Calculated properties

## InSnSe<sub>2</sub> (space group I4mm, tetragonal)
r²SCAN+rVV10 results
average Bader charge of In: 0.83 e
average Bader charge of Sn: 0.88 e
average Bader charge of Se: -0.85 e